DFT results

At the r2SCAN level, an N-decorated As vacancy near the Al2O3 interface on the As-terminated GaAs(001) surface (interface 1 (Al2O3 on the upper As-terminated GaAs(001) face), 0.7 Å into the GaAs) (remark: one site in one model; shallow levels aren't counted) shows a stable charge across the gap of GaAs of 0.00 e.
According to r2SCAN, a Ga DB (As_3 back-bonds) with added Cl near the HfO2/GaAs(110) interface (0.9 Å deep in GaAs from interface 2, the bottom (110) face of GaAs in contact with HfO2) (remark: one site in one model; shallow levels aren't counted; a lower structure may be missing; the passivant also bonds to other atoms) has a stable charge across the gap of GaAs of 0.00 e.